First-principles data

Q: What does r2SCAN meta-GGA give for rock-salt SeSn in Fm3̄m (remark: doubtful: it includes the strain energy of another functional's geometry)?
A: The formation energy is -0.40 eV per atom.
In experiments on SeSn (SOL-B), the formation enthalpy is -22.6 kcal/mol (298 K).

Q: What does DFT (PBE) give for AlBIn₂O₆ in R32?
A: The bulk modulus is 136 GPa.

Q: What does DFT (PBEsol) give for a silver dopant on a zinc site in N₂SiZn in P3m1 (11.1% Ag) (remark: doubtful: the moment doesn't fit the electron count, so bands are partly filled on this k-mesh)?
A: The calculated widest gap near the Fermi level is 0.611 eV and the calculated gap between filled and empty levels is 0.000 eV.

Q: What does DFT (PBE) give for MoW₄ in Fmmm?
A: The volume is 16.1 Å³ per atom.

Task: estimate the DFT (PBE) result for a tin dopant on an arsenic site (site 2 of 5) in Al₆As₅Sb in P3m1 (1 in 20) (remark: doubtful: the moment doesn't fit the electron count, so bands are partly filled on this k-mesh).
Answer: net spin moment of the cell 0.556 μB and largest spin moment on one atom 0.098 μB

Task: estimate the DFT (PBE) result for the neutral nitrogen vacancy (next to 3 Sc and 3 Y) in AlN₃ScY in P3m1 (24-atom cell) (remark: doubtful).
Answer: net spin moment of the cell 0.118 μB and largest spin moment on one atom 0.007 μB

Task: estimate the DFT (PBE) result for CoRu7Ge4Si4 in P1 (close pair).
Answer: net spin moment of the cell 2 μB and largest spin moment on one atom 0.824 μB

Task: estimate the SevenNet-0 (machine-learned potential) result for a neutral F vacancy (2-fold site) in MgHgF4 in Cmmm (under -0.8% of biaxial strain in the (100) plane ({110} on the underlying tetragonal axes), 24-atom cell, from the pure elements).
Answer: formation energy 2.86 eV

Q: What does DFT-LDA give for a free-standing 2D crystal of MoSSe in P3m1 (3 layers) (remark: doubtful)?
A: The ionization energy is 4.89 eV.

Task: estimate the DFT-LDA result for the BGaP₂(112̄0) surface in R3m (3.5 Å film).
Answer: ionization energy 5.84 eV

Q: What does DFT (PBEsol) give for cubic Laves phase Ir₂Sr?
A: The density of states within about 0.4 eV of the Fermi level is 0.970 states/eV per atom.

Q: What does DFT (PBE) give for LiZn₅ in P6̄2m (remark: doubtful: the cell and its end members may not have kept one structure)?
A: The energy of mixing from Li and Zn in the P63/mmc structure is -120.1 meV/atom.

Q: What does DFT (PBE) give for the Ge₃STe₂(010) surface in Cm (8.1 Å film)?
A: The ionization energy is 4.74 eV.

Task: estimate the PBEsol+D3(BJ) result for a free-standing 2D crystal of InSb₃Se₂Te₄ in Pm (2 layers) (remark: doubtful).
Answer: ionization energy 4.59 eV

Q: What does DFT (PBEsol) give for GePdPt in Pm?
A: The density of states within about 0.4 eV of the Fermi level is 0.220 states/eV per atom.

Task: estimate the DFT (PBE) result for Co₂Fe₅MnNiPt in Pm.
Answer: magnetic moment 1.91 μB per atom